According to PBEsol ΔSCF on r2SCAN+rVV10 geometries, a C atom (in C2H5Zn; bonded to 2 H, C and Zn) of the adsorbed product of the step C-H* + ZnEt2 → C-ZnEt* + C2H6 on fully H-terminated diamond(111), one H per top-layer C (adsorption density 1.14 nm⁻²) (remark: its lab check passed, but had no case like this; the product may have lower forms) has an E_B(C 1s) (adsorbate-free surface E_vac = 0, calibrated to one experimental line) of 288.03 eV and a C 1s CLS relative to the substrate component of -0.34 eV.
According to r2SCAN+rVV10//rev-vdW-DF2, CH3CH(CH)NCHCNC(CH3)CH3 adsorbed on the Co/Si termination of CoSi2(110) (remark: the same calculation in rev-vdW-DF2 missed its lab check) has a formation energy w.r.t. CH4(g) + NH3(g) + H2(g) of 7.96 eV.
According to PBEsol on rescaled r2SCAN geometries, a freestanding 0.44-nm-thick (100)-oriented thin film of cubic OsSi (Pm-3m, No. 221) (3-layer slab, Si-terminated on both sides) (remark: this method missed its lab check on elements' work functions) has a WF of 5.17 eV.
At the r2SCAN ΔSCF on r2SCAN+rVV10 geometries level, a C atom (in a molecule with no bond to the surface; bonded to 2 O and C) of intact adsorbed tBuCOOH on α-cristobalite SiO2(101) with OSiMe3 and OH coverages of 2.4 and 2.4 nm⁻² (adsorption density 0.61 nm⁻²) (remark: not checked against measurements; one of several forms of this termination; at best metastable, as a reacted form is lower) shows a core-level C 1s binding-energy shift (relative to C bonded to 2 O and C in gaseous tBuCOOH) of -0.87 eV, an initial-state part of the C 1s shift (relative to C bonded to 2 O and C in gaseous tBuCOOH) of 0.10 eV and a final-state (screening) part of the C 1s shift (relative to C bonded to 2 O and C in gaseous tBuCOOH) of -0.97 eV.
At the r²SCAN level, Mg solute in orthorhombic ZrSi2 (Cmcm, No. 63) (element-rich limits at μ_i = μ_i(pure element) or where a vacancy formation energy reaches zero, other compounds neglected) (remark: this method missed its lab check) shows a Zr-rich equilibrium activation enthalpy of diffusion via V_Si, with its most stable site as the zero of energy of 1.36 eV and an equilibrium E_a for Si-vacancy-assisted diffusion from the ground-state site, Si-rich of 2.15 eV.
At the DD-PBE0 on HSE06 geometries level, Ru on Al's site in α-Al2O3 (R-3c) (charge +1, spin 1, about C1 symmetry, nucleus: Al with 6 O at 1.83 to 2.02 Å, 2.85 Å from the atom with the most spin) (remark: the isotropic part lacks core polarization) shows a ²⁷Al Fermi contact coupling A_iso of 6.71 MHz and a ²⁷Al anisotropic hyperfine constant b (A∥ = a + 2b) of 0.95 MHz.
At the rev-vdW-DF2 with HSE06 band edges level, Rh on Ga's site in α-Ga2O3 (R-3c) (with the pure elements as reservoirs) (remark: not checked against measurements) shows a formation energy ΔE_f with the Fermi level at the center of the bandgap of 3.24 eV and a stable charge state q at midgap E_F of 0.00 e.
At the PBEsol on r2SCAN+rVV10 geometries level, a wurtzite-phase Al0.86B0.14N (0001) layer between two grounded N-terminated TiN (111) contacts (8 cation monolayers, zigzag-chain minority-cation order, rs-TiN epitaxially strained to the film, single-domain state) (remark: the same calculation in HSE06 missed its lab check; an electrode reconstructed; an interface reacted) shows a Schottky barrier for electrons Φ_Bn (P away from the contact) of 3.18 eV, an n-type Schottky barrier with polarisation pointing towards the interface of 3.14 eV, a hole barrier height for polarization directed away from the interface of 1.27 eV and a p-type SBH (polarization into the interface) of 1.31 eV.
According to r²SCAN, C_{i}-Au_{Si} in diamond cubic Si (total magnetic moment 2 μB for q = +1 and 1 μB for q = 0) (remark: the same atoms are lower as another defect; the spin is unsure) has an offset ΔQ of the potential energy curve minima for charge states +1 and 0 of 1.32 amu^½ Å and a maximum displacement of any atom between the q = +1 and q = 0 geometries of 0.08 angstrom.
At the r2SCAN with semicore states level, an O atom (bonded to 3 In and 1 Zn at 2.01 to 2.22 Å) in amorphous indium zinc oxide with an atomic In:Zn ratio of 2:1 (pristine, quenched model 5) (remark: such values missed their lab check; a learned potential made the glass; the sign means little, as η is near 1) shows a nuclear quadrupole coupling constant C_Q of ¹⁷O of -1.83 MHz.
At the TASK on r2SCAN+rVV10 geometries level, hexagonal 2H-MoS2 (P63/mmc) with Mo sites 4.17% occupied by W (7.7×10²⁰ dopants/cm³) (neutral dopants periodically arranged in the layered bulk, cell fixed to the undoped r2SCAN+rVV10 one, spin-orbit interaction omitted) (remark: not checked against measurements) shows a host-band free-carrier count per dopant of 0.00.
According to r2SCAN on r2SCAN+rVV10 geometries, an N atom (in C8H25HfN4; bonded to 2 C and Hf; one of 3 alike) of reacted Hf(NMe2)4 (turned into C8H25HfN4 (with H from the slab, on O)) on hydroxylated wurtzite ZnO(10-10) with 3.0 terminal OH, 3.0 bridging OH and 3.0 H2O per nm² (adsorption density 0.75 nm⁻²) (remark: other products may be lower) has an atoms-in-molecules (AIM) charge on N in the ground state of -1.29 e, a net Bader charge of the core-ionized nitrogen atom, core-hole charge included of -1.20 e, an adsorbate Bader electron gain in the core-hole state (overstates charge transfer) of 0.12 and a difference between the highest and lowest initial-state N 1s shifts of like atoms of 0.22 eV.